Within r2SCAN+rVV10, monoclinic (P21/c) ZrO2 with Si on 12.5% of the cation sites, with the dopants clustered on neighbouring sites (stress-free, Zr28Si4O64 cell) (remark: not checked against measurements; the monoclinic phase is strongly distorted) is found to have a smallest pseudocubic lattice constant of 5.093 Å, a middle pseudocubic lattice parameter of 5.098 Å and a length of the longest pseudocubic cell edge of 5.372 Å. Within HSE06, HfO$_{2}$:La,Sc (P21/c monoclinic), La on 6.25% and Sc on 6.25% of cation sites, compensating vacancies on 3.12% of O sites (cell and ions relaxed to zero stress, single Hf$_{28}$La$_{2}$Sc$_{2}$O$_{62}$ SQS cell) (remark: not checked against measurements) is found to have a smallest pseudocubic lattice constant of 5.167 Å, a middle pseudocubic lattice parameter of 5.198 Å and a length of the longest pseudocubic cell edge of 5.306 Å. the tetragonal P42/nmc phase of HfO$_{2}$ with P substituting on 12.5% of the cation sublattice, charge-balanced by vacancies on 3.12% of the cation sites (cell and ions relaxed to zero stress, single Hf$_{27}$P$_{4}$O$_{64}$ SQS cell) was studied in LDA (remark: not checked against measurements; the tetragonal cell is distorted, and is tetragonal only on average), where its smallest pseudocubic lattice constant equals 4.948 Å, its middle pseudocubic lattice parameter equals 4.977 Å and its length of the longest pseudocubic cell edge equals 5.228 Å. P42/nmc tetragonal ZrO$_{2}$, La on 6.25% of cation sites, compensating O vacancies on 1.56% of O sites (lattice-matched to the polar phase's (001) plane under -1% biaxial strain, own minimum-energy orientation, cation disorder from a single Zr$_{30}$La$_{2}$O$_{63}$ SQS) was studied in LDA (remark: not checked against measurements), where its smallest pseudocubic lattice constant equals 4.991 Å, its middle pseudocubic lattice parameter equals 5.082 Å and its length of the longest pseudocubic cell edge equals 5.187 Å. Within LDA, Ti-doped monoclinic Hf$_{0.5}$Zr$_{0.5}$O$_{2}$ (P21/c) with 3.12% of cation sites substituted (cell and ions relaxed to zero stress, single Zr$_{16}$Hf$_{15}$TiO$_{64}$ SQS cell) (remark: not checked against measurements) is found to have a smallest pseudocubic lattice constant of 5.057 Å, a middle pseudocubic lattice parameter of 5.154 Å and a length of the longest pseudocubic cell edge of 5.221 Å. Within PBEsol, Gd-substituted Pbca ZrO$_{2}$ (antipolar orthorhombic), Gd/(all cations) = 6.25%, compensating O vacancy site fraction = 1.56% (lattice-matched to the polar phase's (111) plane under -2% biaxial strain, own minimum-energy orientation, cation disorder from a single Zr$_{30}$Gd$_{2}$O$_{63}$ SQS) (remark: not checked against measurements) is found to have a smallest pseudocubic lattice constant of 5.011 Å, a middle pseudocubic lattice parameter of 5.071 Å and a length of the longest pseudocubic cell edge of 5.223 Å. non-polar orthorhombic (Pbcn) HfO2 with Se on 6.25% of the anion sites (stress-free, Hf32O60Se4 cell) was studied in r2SCAN+rVV10 (remark: not checked against measurements), where its smallest pseudocubic lattice constant equals 5.032 Å, its middle pseudocubic lattice parameter equals 5.237 Å and its length of the longest pseudocubic cell edge equals 5.730 Å. Within PBEsol, Er-substituted Pbca Hf$_{0.5}$Zr$_{0.5}$O$_{2}$ (antipolar orthorhombic), Er/(all cations) = 18.8%, compensating O vacancy site fraction = 4.69% (cell and ions relaxed to zero stress, single Hf$_{13}$Zr$_{13}$Er$_{6}$O$_{61}$ SQS cell) (remark: not checked against measurements; the antipolar phase is strongly distorted; a more distorted form of the stress-free antipolar phase is lower) is found to have a smallest pseudocubic lattice constant of 5.086 Å, a middle pseudocubic lattice parameter of 5.131 Å and a length of the longest pseudocubic cell edge of 5.208 Å. Within PBEsol, m-phase Hf$_{0.5}$Zr$_{0.5}$O$_{2}$ (P21/c) containing aluminum at 6.25% and tungsten at 3.12% of all cations (cell and ions relaxed to zero stress, single Zr$_{15}$Hf$_{14}$Al$_{2}$WO$_{64}$ SQS cell) (remark: not checked against measurements) is found to have a smallest pseudocubic lattice constant of 5.088 Å, a middle pseudocubic lattice parameter of 5.145 Å and a length of the longest pseudocubic cell edge of 5.291 Å. monoclinic (P21/c) Hf0.5Zr0.5O2 with Lu on 6.25% of the cation sites and compensating vacancies on 1.56% of the O sites (clamped to the polar phase's (111) plane at +2% biaxial strain, in its own lowest orientation, one quasi-random Hf15Zr15Lu2O63 cell) was studied in r2SCAN+rVV10 (remark: not checked against measurements), where its smallest pseudocubic lattice constant equals 4.977 Å, its middle pseudocubic lattice parameter equals 5.129 Å and its length of the longest pseudocubic cell edge equals 5.320 Å. Si-doped monoclinic HfO$_{2}$ (P21/c) with 3.12% of cation sites substituted (cell and ions relaxed to zero stress, single Hf$_{31}$SiO$_{64}$ SQS cell) was studied in PBEsol (remark: not checked against measurements), where its smallest pseudocubic lattice constant equals 5.084 Å, its middle pseudocubic lattice parameter equals 5.148 Å and its length of the longest pseudocubic cell edge equals 5.286 Å. Within r2SCAN, Sb-substituted Pbca Hf$_{0.5}$Zr$_{0.5}$O$_{2}$ (antipolar orthorhombic), Sb/(all cations) = 12.5%, compensating O vacancy site fraction = 3.12% (cell and ions relaxed to zero stress, single Hf$_{14}$Zr$_{14}$Sb$_{4}$O$_{62}$ SQS cell) (remark: not checked against measurements) is found to have a smallest pseudocubic lattice constant of 5.081 Å, a middle pseudocubic lattice parameter of 5.135 Å and a length of the longest pseudocubic cell edge of 5.265 Å. Within r2SCAN+rVV10, Ce-doped monoclinic HfO$_{2}$ (P21/c) with 6.25% of cation sites substituted (lattice-matched to the polar phase's (001) plane under +2% biaxial strain, own minimum-energy orientation, cation disorder from a single Hf$_{30}$Ce$_{2}$O$_{64}$ SQS) (remark: not checked against measurements) is found to have a smallest pseudocubic lattice constant of 5.144 Å, a middle pseudocubic lattice parameter of 5.147 Å and a length of the longest pseudocubic cell edge of 5.357 Å. Within r2SCAN+rVV10, tetragonal (P42/nmc) Hf0.5Zr0.5O2 with Sr on 3.12% of the cation sites and compensating vacancies on 1.56% of the O sites (stress-free, one quasi-random Zr16Hf15SrO63 cell) (remark: not checked against measurements; the tetragonal cell is distorted, and is tetragonal only on average) is found to have a smallest pseudocubic lattice constant of 5.090 Å, a middle pseudocubic lattice parameter of 5.100 Å and a length of the longest pseudocubic cell edge of 5.193 Å. Within LDA, the monoclinic polymorph of ZrO$_{2}$ (space group P21/c) (pinned to the (001) surface mesh of the polar phase at +1% biaxial strain, own lowest-energy film orientation) (remark: not checked against measurements) is found to have a smallest pseudocubic lattice constant of 5.066 Å, a middle pseudocubic lattice parameter of 5.192 Å and a length of the longest pseudocubic cell edge of 5.266 Å. Within r2SCAN+rVV10, antipolar Pbca ZrO$_{2}$ co-doped with 12.5% Al and 6.25% Ti on the cation sublattice and charge-compensated by 3.12% vacancies on the O sublattice (cell and ions relaxed to zero stress, single Zr$_{26}$Al$_{4}$Ti$_{2}$O$_{62}$ SQS cell) (remark: not checked against measurements) is found to have a smallest pseudocubic lattice constant of 4.992 Å, a middle pseudocubic lattice parameter of 5.044 Å and a length of the longest pseudocubic cell edge of 5.182 Å.